Computed values

VNi2Zn in P4/mmm, cadmium at the zinc position, substituted fraction x = 1/8 / HSE06 (remark: doubtful: it includes the strain energy of another functional's geometry) / substitution energy: 1.08 eV
Ga7AlN5P3 in P3m1, arsenic at the nitrogen position (site 5 of 5), substituted fraction x = 1/15 / HSE06 / substitution energy: 1.32 eV
RbH2OF in Pnma, bromine at the fluorine position, substituted fraction x = 1/8 / SevenNet-0 (machine-learned potential) / substitution energy: 2.26 eV
wurtzite-stannite Cu2HgSiS4, tellurium at the copper position, substituted fraction x = 1/8 / r2SCAN / substitution energy: 2.58 eV
beta-GaSe in P6_3/mmc, tantalum at the selenium position, substituted fraction x = 1/16 / HSE06+D3(BJ) (remark: doubtful: it includes the strain energy of another functional's geometry) / substitution energy: 5.72 eV
Nb3In in Pm-3n, Ga substituting for Nb, 1 in 24 / r2SCAN+SOC (remark: doubtful: it includes the strain energy of another functional's geometry) / substitution energy: -0.41 eV
La2Pt3NiSi4 in C222, Ge substituting for Si (site 2 of 3), 1 in 12 / rev-vdW-DF2 (remark: doubtful: it includes the strain energy of another functional's geometry) / substitution energy: 0.49 eV
orthorhombic CaGe2O5, potassium at the calcium position, substituted fraction x = 1/4 / MACE-MPA-0 (machine-learned potential) / substitution energy: 4.99 eV
Pt5S8Se2 in P-3m1, Sb substituting for Se, 1 in 6 / optB86b-vdW (remark: doubtful: it includes the strain energy of another functional's geometry) / substitution energy: 0.56 eV
ordered InP0.2As0.6Sb0.2 in C2, germanium at the arsenic position (site 2 of 3), substituted fraction x = 1/9 / PET-OMat-S+D3(BJ) (machine-learned potential) / substitution energy: 1.01 eV
hexagonal V5Si3, antimony at the silicon position, substituted fraction x = 1/12 / r2SCAN (remark: doubtful) / substitution energy: 1.94 eV
Ba2LaTi3O9 in P2/m, molybdenum at the titanium position (site 2 of 2), substituted fraction x = 1/6 / r2SCAN / substitution energy: 3.65 eV
Co3NiSi8 in P4/mmm, Fe substituting for Co (site 1 of 2), 1 in 12 / SevenNet-l3i5 (machine-learned potential) / substitution energy: 0.04 eV
Nb2TiMoC4 in I-4m2, iron at the molybdenum position, substituted fraction x = 1/4 / HSE06 (remark: doubtful: it includes the strain energy of another functional's geometry) / substitution energy: 1.40 eV
YAl3C3 in P6_3/mmc, indium at the aluminum position (3-fold site), substituted fraction x = 1/18 / MS-PBEl (remark: doubtful: it includes the strain energy of another functional's geometry) / substitution energy: 2.66 eV
TaW2MoN4 in P-6m2, O substituting for N (next to 3 Mo and 3 W), 1 in 16 / HSE06 (remark: doubtful: it includes the strain energy of another functional's geometry) / substitution energy: -0.53 eV
Co2Al5 in P6_3/mmc, lead at the cobalt position (12-fold site), substituted fraction x = 1/8 / SevenNet-0 (machine-learned potential) / substitution energy: 3.44 eV
Ba2LaNbO6 in C2/m, scandium at the barium position, substituted fraction x = 1/6 / HSE06 / substitution energy: 1.33 eV
InAlBP3 in P3m1, arsenic at the phosphorus position (next to 1 B), substituted fraction x = 1/27 / LDA (remark: doubtful: it includes the strain energy of another functional's geometry) / substitution energy: 0.58 eV
Ni6GeTe2 in I4mm, phosphorus at the tellurium position (8-fold site), substituted fraction x = 1/8 / PBEsol / substitution energy: -1.13 eV
ordered Hg0.5Zn0.5Se0.25Te0.75 in P-4m2, antimony at the zinc position, substituted fraction x = 1/8 / PBEsol (remark: doubtful) / substitution energy: 1.94 eV
InGa5AsSb5 in P3m1, selenium at the antimony position (site 1 of 5), substituted fraction x = 1/20 / BEEF-vdW (remark: doubtful: it includes the strain energy of another functional's geometry) / substitution energy: -0.34 eV
Ti2CN in P-1, phosphorus at the carbon position (site 1 of 2), substituted fraction x = 1/6 / LDA (remark: doubtful: it includes the strain energy of another functional's geometry) / substitution energy: 1.77 eV
Zr3O in P6_322, lead at the zirconium position, substituted fraction x = 1/18 / PET-OMAD-S (machine-learned potential) / substitution energy: 0.77 eV
ordered In0.4Ga0.6P0.8Sb0.2 in Cm, selenium at the phosphorus position (site 4 of 4), substituted fraction x = 1/12 / r2SCAN / substitution energy: 0.34 eV
Zr3Ir2NiZnAl2 in Cm, titanium at the zirconium position (site 1 of 2), substituted fraction x = 1/9 / PBEsol / substitution energy: 0.41 eV
Pd3Se4 in R-3m, sulfur at the selenium position (site 1 of 2), substituted fraction x = 1/16 / rev-vdW-DF2 (remark: doubtful: it includes the strain energy of another functional's geometry) / substitution energy: -0.11 eV
SrCaZnPAs in Cmc2_1, cadmium at the zinc position, substituted fraction x = 1/6 / r2SCAN+rVV10 (remark: doubtful: it includes the strain energy of another functional's geometry) / substitution energy: 0.25 eV
CrNi5 in P-62m, palladium at the nickel position (next to 3 Cr and 9 Ni), substituted fraction x = 1/30 / BEEF-vdW (remark: doubtful: it includes the strain energy of another functional's geometry) / substitution energy: 0.33 eV
AgCu2Al5 in Cm, germanium at the aluminum position (next to 3 Ag, 5 Al and 5 Cu), substituted fraction x = 1/15 / r2SCAN / substitution energy: 0.80 eV
BeAg2SnS4 in I-42m, silicon at the tin position, substituted fraction x = 1/4 / r2SCAN / substitution energy: -0.58 eV
In2GaP2Sb in Cm, Zn substituting for In (next to 3 P and 1 Sb), 1 in 12 / LDA (remark: doubtful: it includes the strain energy of another functional's geometry) / substitution energy: 0.02 eV